First-principles data

We ran HSE06 hybrid DFT on Ag2MgP2S6 (space group C2/c) and found that its electronic permittivity is 5.47, its refractive index is 2.34, its birefringence is 0.368, its reflectance below the gap is 0.161 and its electronic polarisability is 32.6 Å³ per formula unit.